Computed values

cubic Ag₃PO₄ (+1.6% uniaxial strain along [001], other dimensions held) was studied in MACE-MPA-0 (machine-learned potential), where its energy difference ΔE with respect to the unstrained lattice equals 1.158 meV/atom and its applied uniaxial stress (σ > 0 for tension) equals 1.577 GPa.
Within vdW-DF3-opt2, Al₂Ag₂SeS₃ in C2/m (on the lattice of In2Al2SeS3) is found to have a computed energy band gap of 1.8 eV.
C3H5As3O8 in Cmc21 was studied in SevenNet-l3i5+D3(BJ) (machine-learned potential) (remark: doubtful: the cell is unstable against strain in DFT), where its bulk elastic modulus equals 31 GPa.
inverse Heusler Fe2CoSi in F-43m (+3% biaxial strain in the (001) plane) was studied in GGA-PBEsol, where its volume equals 11 A^3/atom.
Within GGA-PBEsol, CdMgGe₂As₄ in P1 is found to have a volume of 25 A^3/atom.
Within LDA, WNbSe₅ in P2₁/m (+2.4% biaxial strain in the (100) plane) is found to have a DOS within ~0.4 eV of E_F of 0.224 states/eV per atom.
HfAg₃F₇ in R3m was studied in revTPSS, where its volume equals 14 A^3/atom.
HfLaNO₂ in Pmma (at 7.5 GPa) was studied in r²SCAN, where its cell parameter a equals 5.849 Å, its unit-cell parameter b equals 3.925 Å, its lattice parameter c equals 5.874 Å, its mass density equals 8.948 g/cm^3, its avg. NN distance r_NN equals 2.127 Å and its shortest N–neighbor distance in the first coordination shell equals 2.032 Å.
Within HSE, HAlTeO₅ in C2/c is found to have an electron effective mass m* of 0.49 m₀.
SnHf₂S₅Se in P3m1 was studied in LDA+SOC, where its computed energy band gap equals 0.2 eV.
Zn₃Pd₂Ce in P6/mmm was studied in r²SCAN, where its magnetization M equals 0.2 μ_B/atom.
Within r²SCAN, Ga₃ZnCu₄ in R3̄m is found to have a formation energy of 0.0 eV/atom.